First-principles data

Task: estimate the RPBE result for the (110) facet of PtAuGa₂ intermetallic (#164).
Answer: ΔE_H (RPBE) 0.14 eV

Task: estimate the r2SCAN meta-GGA result for Sc6FeAs2 (P-62m).
Answer: calculated E_g 0.00 eV

Task: estimate the r2SCAN meta-GGA result for 3C-SiC (F-43m) (no spin).
Answer: calculated lowest direct bandgap 5.04 eV
In experiments on SiC (cubic, F-43m), the smallest direct gap is 6.0 eV (300 K).

Q: What does HSE06 hybrid DFT give for MgCN₃H₃ (#176)?
A: The average volume per atom is 7.9 Å³/atom.